First-principles data

Formula; System; Method; Remark; Initial-state chemical shift of the O 1s binding energy from its mean in the defect-free film [eV]; Defect-induced initial-state shift in the O 1s binding energy of the same atom [eV]
amorphous InGaZnO4 (a-InGaZnO4); "O atom (bonded to 1 In, 1 Ga and 2 Zn; 2.81 Å from the defect) at an O vacancy (charge +2; the missing O was bonded to 3 In and 1 Zn; nearest metals In at 2.2 Å, Zn at 2.3 Å, In at 2.4 Å, In at 2.6 Å and Ga at 3.1 Å)"; r²SCAN; "not checked against measurements; a learned potential made the glass; without the cell's charged background, about 0.2 eV higher per unit of positive charge; with the core hole its sign may differ"; 0.39; 0.36